When an adlayer of atomic Cl on Mo/Si-terminated tetragonal MoSi2(110) (1.25 nm² cell) is calculated with rev-vdW-DF2, the work function (0.8 per nm²) is 4.86 eV, the mean Bader charge per adsorbate (0.8 per nm²) is -0.56 e, the work function (3.2 per nm²) is 5.84 eV, the mean Bader charge per adsorbate (3.2 per nm²) is -0.52 e, the work function (5.6 per nm²) is 6.50 eV and the mean Bader charge per adsorbate (5.6 per nm²) is -0.49 e.
We ran rev-vdW-DF2 on adsorbed layer of O atoms on Ru(0001) (1.02 nm² cell) and found that its work function (13.8 per nm²) is 6.62 eV, its mean Bader charge per adsorbate (13.8 per nm²) is -0.74 e, its work function (15.7 per nm²) is 6.58 eV and its mean Bader charge per adsorbate (15.7 per nm²) is -0.73 e.
When O-covered Al(111) at a coverage of 21.8 O atoms/nm², starting from the clean surface (0.83 nm² cell) is calculated with RPBE//r2SCAN+rVV10 (remark: a rebuilt layer, which a real surface needn't reach; r2SCAN+rVV10 missed its lab check on level shifts), the work function is 4.34 eV and the change in work function from the unmodified surface is 0.32 eV.
When a substrate-free layer, 0.42 nm thick, parallel to the (110) plane of Pt in Fm-3m, cubic (3 atomic layers) is calculated with r2SCAN on rescaled PBEsol geometries (remark: this method missed its lab check on elements' work functions), the work function is 5.13 eV.